Computed values

short-circuited bottom SrRuO₃(001) (SrO-terminated) / tetragonal P4mm PbTiO₃(001) / top Ag(001) capacitor, 17 cation layers ending in TiO₂, cubic perovskite SrRuO₃ and fcc Ag coherently strained to the film, ideal abrupt interfaces, single-domain, P ↓ by r2SCAN+rVV10 (remark: not checked against measurements; the top electrode is strained by up to 5.0%) → mid-film strain along the film normal, referenced to bulk with identical in-plane lattice constants -2.7 %
Ni(111)/w-ZnO(0001)/Ni(111) capacitor in short circuit, monodomain ferroelectric 8 cation layers thick, fcc Ni constrained to its in-plane lattice, abrupt interfaces by r2SCAN+rVV10 (remark: not checked against measurements) → mid-film strain along the film normal, referenced to bulk with identical in-plane lattice constants 0.2 %, average out-of-plane polar cation–anion displacement in the bulk 0.63 Å